DFT results

MnBAsO (Pmc21); GGA-PBEsol; lattice parameter along the a axis 2.977 Å; unit cell dimension b 8.106 Å; cell parameter along the c axis 4.359 Å; mass density 4.947 g/cm³; mean nearest-neighbour (NN) spacing 1.853 Å
Al4CuNiRh2 (Amm2); r²SCAN; lattice parameter along the a axis 4.209 Å; unit cell dimension b 5.740 Å; cell parameter along the c axis 8.505 Å; mass density 7.047 g/cm³; mean nearest-neighbour (NN) spacing 2.528 Å; shortest center-to-vertex distance in the Cu coordination polyhedron 2.524 Å
Pd4RuFe3Sc8 (I4/mmm), +0.5% [001] uniaxial strain; r²SCAN; lattice parameter along the a axis 6.421 Å; cell parameter along the c axis 12.86 Å; mass density 6.601 g/cm³; mean nearest-neighbour (NN) spacing 2.742 Å; shortest center-to-vertex distance in the Pd coordination polyhedron 2.834 Å; maximum first-shell Pd–neighbour separation r_max 3.221 Å
Cu5AgNi (R3m), (0001) in-plane biaxial strain of -1%; r²SCAN; lattice parameter along the a axis 2.573 Å; cell parameter along the c axis 44.16 Å; mass density 9.531 g/cm³; mean nearest-neighbour (NN) spacing 2.514 Å; shortest center-to-vertex distance in the Ni coordination polyhedron 2.472 Å; maximum first-shell Ni–neighbour separation r_max 2.715 Å